Ti5P3 [Pnma], interstitial C by r2SCAN -> binding energy of one added C atom -1.16 eV, volume that one added C atom takes up 9.0 Å³, change of the cell's net moment with one C atom added 0.00 μB
Zr3Zn3N [Fd-3m], interstitial C by r2SCAN -> binding energy of one added C atom 1.58 eV, volume that one added C atom takes up 5.0 Å³, change of the cell's net moment with one C atom added 2.71 μB
BaMg8Al4 [#139], C interstitial defect by r2SCAN (remark: sensitive to the k-mesh) -> binding energy of one added C atom -1.61 eV
cobalt monoboride [#62], C interstitial defect by r2SCAN -> binding energy of one added C atom -4.27 eV, volume that one added C atom takes up 8.7 Å³, change of the cell's net moment with one C atom added 0.00 μB
ordered Hg0.2Cd0.8Te [#160], C interstitial defect by r²SCAN+rVV10 (remark: with the framework broken) -> binding energy of one added C atom -4.63 eV
HfZr2N [Cmc21], interstitial C by r2SCAN -> binding energy of one added C atom 1.80 eV, volume that one added C atom takes up 3.2 Å³, change of the cell's net moment with one C atom added 0.00 μB
Mg2TeSe [R3m], interstitial C by r²SCAN+rVV10 -> binding energy of one added C atom -4.95 eV, volume that one added C atom takes up 15.9 Å³, change of the cell's net moment with one C atom added 2 μB
ZnGa [#63], C interstitial defect by r2SCAN (remark: for that concentration alone) -> binding energy of one added C atom -2.92 eV
BaMg6Ge2 [#123], C interstitial defect by r2SCAN -> binding energy of one added C atom -1.10 eV, volume that one added C atom takes up 4.5 Å³, change of the cell's net moment with one C atom added 0.00 μB
Ti3P-type Nb3Si, C interstitial defect by r2SCAN -> binding energy of one added C atom 0.03 eV, volume that one added C atom takes up 6.7 Å³, change of the cell's net moment with one C atom added 0.00 μB
Ti3Pt7 [#12], C interstitial defect by r2SCAN -> binding energy of one added C atom -1.42 eV, volume that one added C atom takes up 7.0 Å³, change of the cell's net moment with one C atom added 0.00 μB
Y2HfN3 [#71], C interstitial defect by r2SCAN -> binding energy of one added C atom -2.48 eV, volume that one added C atom takes up 13.0 Å³, change of the cell's net moment with one C atom added 0.00 μB
beta-NaFeO2-type magnesium tin nitride, C interstitial defect by r2SCAN -> binding energy of one added C atom -3.66 eV, volume that one added C atom takes up 14.1 Å³, change of the cell's net moment with one C atom added 0.00 μB
Y8Si11 [#44], C interstitial defect by PBEsol -> binding energy of one added C atom -1.35 eV, volume that one added C atom takes up 4.2 Å³, change of the cell's net moment with one C atom added 0.00 μB
Ba2Pd5Au12 [#166], C interstitial defect by r2SCAN -> binding energy of one added C atom -2.65 eV, volume that one added C atom takes up 12.1 Å³, change of the cell's net moment with one C atom added 0.00 μB
Fe7InN2 [#225], C interstitial defect by r2SCAN -> binding energy of one added C atom -2.09 eV, volume that one added C atom takes up 2.4 Å³, change of the cell's net moment with one C atom added -2.74 μB
MoZn7 [Fm-3m], interstitial C by r2SCAN (remark: sensitive to the k-mesh) -> binding energy of one added C atom -1.89 eV
In4As3P [P-43m], interstitial C by r²SCAN+rVV10 (remark: may include the filling of a band) -> binding energy of one added C atom -4.28 eV
Hf2TiN3 [#139], C interstitial defect by r2SCAN -> binding energy of one added C atom -3.23 eV, volume that one added C atom takes up 9.7 Å³, change of the cell's net moment with one C atom added 0.00 μB
Ni5B2 [C2/c], interstitial C by r2SCAN -> binding energy of one added C atom -1.16 eV, volume that one added C atom takes up 6.4 Å³, change of the cell's net moment with one C atom added 0.00 μB
ordered Hf1.5Zr0.5N [#12], C interstitial defect by r2SCAN -> binding energy of one added C atom 1.84 eV, volume that one added C atom takes up 1.4 Å³, change of the cell's net moment with one C atom added 0.00 μB
Pd5Al2Si [#55], C interstitial defect by r2SCAN -> binding energy of one added C atom -2.89 eV, volume that one added C atom takes up 9.7 Å³, change of the cell's net moment with one C atom added 0.00 μB
ditungsten trinitride [#8], C interstitial defect by r2SCAN -> binding energy of one added C atom -3.99 eV, volume that one added C atom takes up 7.1 Å³, change of the cell's net moment with one C atom added 0.00 μB
Co3Ni [P63/mmc], interstitial C by r2SCAN -> binding energy of one added C atom -1.34 eV, volume that one added C atom takes up 8.2 Å³, change of the cell's net moment with one C atom added 0.43 μB
Ba6La2Fe4O15 [Cc], interstitial C by r²SCAN+U -> binding energy of one added C atom -2.77 eV, volume that one added C atom takes up 12.7 Å³, change of the cell's net moment with one C atom added -2 μB
Sr3W2O9 [#15], C interstitial defect by r2SCAN (remark: with the framework broken) -> binding energy of one added C atom -4.59 eV
FeCo4Ga [#12], C interstitial defect by r2SCAN -> binding energy of one added C atom -1.90 eV, volume that one added C atom takes up 7.1 Å³, change of the cell's net moment with one C atom added -2.56 μB
orthorhombic MgSiN2 [Pna21], interstitial C by r2SCAN (remark: with the framework broken) -> binding energy of one added C atom -5.60 eV
Zr8N7 [#12], C interstitial defect by r2SCAN -> binding energy of one added C atom 1.74 eV, volume that one added C atom takes up 1.7 Å³, change of the cell's net moment with one C atom added 0.00 μB
epsilon-Ag3Sn [#59], C interstitial defect by r2SCAN -> binding energy of one added C atom -4.09 eV, volume that one added C atom takes up 10.5 Å³, change of the cell's net moment with one C atom added 0.00 μB
Ta4GaC3 [#194], interstitial C by r2SCAN -> binding energy of one added C atom -1.43 eV, volume that one added C atom takes up 5.0 Å³, change of the cell's net moment with one C atom added 0.00 μB
Y4C7 [#14], interstitial C by r2SCAN (remark: may include the filling of a band) -> binding energy of one added C atom -0.67 eV